Computed values

According to r²SCAN, MgHg₂PbTeS₃ in #1 has a volume of 28.3 Å³/atom. At the OFR2 level, Sn₂GaTi₆ in #189 shows a density of states within about 0.2 eV of the Fermi level of 0.805 states/eV per atom. According to r²SCAN, Zn₆AuCu₂Nb₃ in #65 has a density of 9.345 g/cm³, a mean distance to the nearest neighbour of 2.630 Å, a lattice constant a of 3.984 Å, a lattice constant b of 12.02 Å, a lattice constant c of 7.387 Å and a mean distance from Cu to its 12 nearest neighbours of 2.673 Å. At the LDA level, Al₄Ga₃Sb₇ in #160 (remark: doubtful: it includes the strain energy of another functional's geometry) shows an energy of formation of -0.17 eV/atom. At the PET-OMAD-S (machine-learned potential) level, TaW2Mo in Pm shows a shear modulus (Hill average) of 93.80 GPa, a Young's modulus (Hill average) of 250.9 GPa, a Poisson's ratio (Hill average) of 0.338, a longitudinal speed of sound in a polycrystal of 4.785 km/s, a transverse speed of sound in a polycrystal of 2.370 km/s and an elastic Debye temperature of 314.1 K. At the r2SCAN+SOC level, Rh₆BaSi₄ in #187 shows a volume of 15.1 Å³/atom. At the rMS-RPBEl level, PdSrP in #187 shows an energy of formation of -0.97 eV/atom. At the HISS+SOC level, GeSi₆C₇ in #160 (using the SnSi₆C₇ cell parameters) shows a calculated band gap of 3.05 eV. According to r²SCAN, SnZrHfTe₆ in #156 has a density of states within about 0.2 eV of the Fermi level of 0.208 states/eV per atom. At the HISS level, CuW in #194 (using the NbCu cell parameters) shows a calculated band gap of 0.00 eV. According to HSE06, RbVOCl4 in C2 has an elastic Debye temperature of 119.6 K. At the PBEsol level, In2AlBAs4 in Amm2 (remark: without LO-TO splitting) shows a top optical phonon of 527 cm-1. At the rVV10 level, PdTeO3 in P21/m shows an energy of formation of -0.85 eV/atom. At the PBEsol level, In3BP4 in R3m (on the lattice of Ga3BP4) shows a density of states within about 0.2 eV of the Fermi level of 0.086 states/eV per atom. At the SCAN level, AlAuHf in #216 (biaxially strained by +1% in the (001) plane, cell otherwise fixed) shows an energy relative to the unstrained cell of 3.862 meV/atom and a mean in-plane stress, positive in tension of 3.098 GPa. According to HSE06, In2B2PSb3 in P3m1 has a volume of 23.5 Å³/atom. At the r²SCAN level, Ti2Ge5C7 in R3m (+2.4% biaxial strain in the (0001) plane) shows an energy relative to the unstrained cell of 17.74 meV/atom and a mean in-plane stress, positive in tension of 9.200 GPa. According to HSE06, Pt₂Mn in #71 (using the VPt₂ cell parameters) has a calculated band gap of 0.00 eV. According to B3LYP, CuC2N3 in Cmcm (-2% biaxial strain in the (001) plane) has a calculated smallest direct gap of 4.342 eV. At the HSE06 level, La₃Si₂N₃O₄ in #119 shows a volume of 11.7 Å³/atom. According to RS-DDH, SnIn₂CdO₆ in #146 (+3% strain applied along the [1-100] axis) has a calculated smallest direct gap of 2.980 eV. According to PBEsol, PbHgCuLiTe₄ in #82 has a longitudinal speed of sound in a polycrystal of 2.749 km/s, a transverse speed of sound in a polycrystal of 1.300 km/s and an elastic Debye temperature of 137.9 K. At the r²SCAN level, AlZnSiN₃ in #4 shows a mean electron mass of 0.34 m_e. At the HSE06 level, GeO2 in Fddd shows a calculated band gap of 4.44 eV. When GeO2 (rutile, P42/mnm) is measured, the optical gap is 5.35 eV (direct-allowed transition).